Calculations on P substituting for C in Ti2AlC MAX phase (space group P63/mmc) (1 in 8) with LDA yield a density of states N(E) averaged over approximately EF ± 0.4 eV of 0.433 states/eV per atom.
With PBEsol, we obtain for the point defect Hg(In) in InPd (space group No. 123) (biaxial ε∥ = +1% on (001), 25% Hg) a density of states N(E) averaged over approximately EF ± 0.4 eV of 0.399 states/eV per atom.
Calculations on Li3Ag (space group Fm-3m) with LAK yield a density of states N(E) averaged over approximately EF ± 0.4 eV of 0.332 states/eV per atom.
With rev-vdW-DF2, we obtain for a neutral W-on-Se antisite (site 1 of 3) in TaWSSe3 (space group P3m1) (24-atom cell) a density of states N(E) averaged over approximately EF ± 0.4 eV of 0.502 states/eV per atom.
Calculations on the point defect v(N)^× (site 1 of 3) in Al4N3P (space group No. 156) (32-atom host supercell) with PBE yield a density of states N(E) averaged over approximately EF ± 0.4 eV of 0.138 states/eV per atom.
With PBEsol, we obtain for a neutral Si-on-Co antisite in CoNiSi4 (space group R-3m) (24-atom cell) a density of states N(E) averaged over approximately EF ± 0.4 eV of 0.263 states/eV per atom.
Calculations on the point defect Ta(Nb)^× in NbTaN2 (space group No. 187) (36-atom host supercell) with PBEsol yield a density of states N(E) averaged over approximately EF ± 0.4 eV of 0.086 states/eV per atom.
Calculations on Cl substituting for S in TaMoS2Se2 (space group P-6m2) (1 in 8) with rev-vdW-DF2 yield a density of states N(E) averaged over approximately EF ± 0.4 eV of 0.343 states/eV per atom.
With r²SCAN, we obtain for the point defect Pb(In) in zinc-blende indium bismuthide (1 out of 16) a density of states N(E) averaged over approximately EF ± 0.4 eV of 0.149 states/eV per atom.
With PBE+D3(BJ), we obtain for the point defect As(S) (next to 2 Nb and 1 W) in NbW2VS8 (space group No. 25) (doped with 12.5% arsenic) (remark: doubtful: the average over energy may be far from the value at the Fermi level itself, and can even change the other way) a density of states N(E) averaged over approximately EF ± 0.4 eV of 0.491 states/eV per atom.
Calculations on the point defect v(C)^× (next to 5 Ti and 1 W) in WTi7C4 (space group No. 160) (24-atom host supercell) with r²SCAN yield a density of states N(E) averaged over approximately EF ± 0.4 eV of 0.657 states/eV per atom.
With LDA, we obtain for the point defect Hf(Ti) in Nb3Ti2N5 (space group No. 187) (doped with 16.7% hafnium) a density of states N(E) averaged over approximately EF ± 0.4 eV of 0.429 states/eV per atom.
With PBEsol, we obtain for BeFeCo2 (space group Fm-3m) (remark: doubtful) a density of states N(E) averaged over approximately EF ± 0.4 eV of 0.574 states/eV per atom, an electron spin polarization in an energy window around EF of -7.38 %, a direction-averaged ωp of 4.009 eV, a direction-averaged ρλ of 10.86 10⁻¹⁶ Ω m² and a formation energy referenced to the Pm-3m phases of BeCo and FeCo of 14.24 meV atom⁻¹.
In experiments on La2NiO4 (phase not stated), the ordered moment is 1.68 μB (for Ni, neutron diffraction). With PBE+U, we obtain for La2NiO4 (space group Fmmm) (remark: doubtful: the cell isn't fully relaxed) a density of states N(E) averaged over approximately EF ± 0.4 eV of 0.415 states/eV per atom, an electron spin polarization in an energy window around EF of -33.11 % and a largest single-site spin moment (m_max) of 0.942 μB.
Calculations on the point defect Si(i)^× in 6R-calcium disilicide (24-atom host supercell) with PBEsol yield a density of states N(E) averaged over approximately EF ± 0.4 eV of 0.261 states/eV per atom.
With PBE, we obtain for B2 CoFe (space group Pm-3m) (remark: doubtful) a density of states N(E) averaged over approximately EF ± 0.4 eV of 0.636 states/eV per atom and an electron spin polarization in an energy window around EF of -52.96 %.
Calculations on VNbTaN3 (space group No. 156) with LAK yield a density of states N(E) averaged over approximately EF ± 0.4 eV of 0.091 states/eV per atom.
Calculations on a neutral Nb vacancy (next to 3 C and 3 N) in Nb3CN2 (space group P-6m2) (24-atom cell) with PBE yield a density of states N(E) averaged over approximately EF ± 0.4 eV of 0.327 states/eV per atom.
With PBE, we obtain for the point defect Pt(Ni) (8-fold site) in Ni4Ti3 (space group No. 148) (doped with 12.5% platinum) a density of states N(E) averaged over approximately EF ± 0.4 eV of 0.932 states/eV per atom.
With PBE, we obtain for RuO2 (ruthenium dioxide) (space group No. 136) a density of states N(E) averaged over approximately EF ± 0.4 eV of 0.640 states/eV per atom.
With LDA, we obtain for AlCo2Nb (space group No. 123) a density of states N(E) averaged over approximately EF ± 0.4 eV of 0.806 states/eV per atom.
With r2SCAN+SOC, we obtain for the point defect Pd(Pt) in Al2NiPt (space group No. 139) (1 out of 8) a density of states N(E) averaged over approximately EF ± 0.4 eV of 0.398 states/eV per atom.
With PBE, we obtain for the point defect La(Ti) in AlTi3C (space group No. 221) (1 out of 24) a density of states N(E) averaged over approximately EF ± 0.4 eV of 0.653 states/eV per atom.
Calculations on Mo2ZrN3 (space group No. 182) with LDA yield a density of states N(E) averaged over approximately EF ± 0.4 eV of 0.402 states/eV per atom.